Simulation summary

formula & symmetry & method & remark & result \\
\hline
Ca2Ni2Cu & Immm & r²SCAN & metallic, and in good metals electrons carry most of the heat & electronic thermal conductivity κ$_{e}$ at 300 K estimated using the Wiedemann-Franz law 49 W/mK; Pugh's ratio B/G 2.13; v$_{l}$ 4.86 km s⁻¹; speed of sound (transverse waves) 2.61 km s⁻¹; Debye velocity 2.92 km s⁻¹; Debye temperature T$_{D}$ 330 K; minimum lattice thermal conductivity 0.81 W/mK \\
RhPd6Cu & P4/mmm & r²SCAN & - & width of the photon-energy range with hyperbolic dispersion 0.00 eV; mean interband ε″ (800–2500 nm) 68 \\